Computed values

N2VZr2(100) slab [C2/m, no. 12], 9.0 Å slab
functional: DFT (PBEsol)
density of electronic states g(E) within roughly 0.2 eV on either side of the Fermi level: 0.691 states/eV per atom
spin polarization around the Fermi energy: 23.44 %

PtRh(10-11) slab [R-3m, no. 166], 7.0 Å slab
functional: PET-MAD-S 1.6 (machine-learned potential)
surface energy: 2.17 J m-2